compound; symmetry; method; net moment [μB per atom]
Sr2Mg3O5; Pmmm; r²SCAN; 0.00